compound & system & method & remark & formation energy E$_f$ with respect to gaseous H$_2$O, CH$_4$ and H$_2$ [eV] & adsorption energy difference from the bare surface (positive if weaker) [eV] \\
\hline
HCOO on the (211) surface of iridium precovered with 12.8 fluorine atoms per nm² & 1.09 nm² surface supercell & optB88-vdW//rev-vdW-DF2 & the same calculation in rev-vdW-DF2 missed its lab check on clean surfaces & 1.75 & 1.44 \\